DFT results

Task: estimate the DFT (r2SCAN) result for the (113) surface of ZrCuSn2 (space group P4/nmm).
Answer: surface energy 1.12 J/m2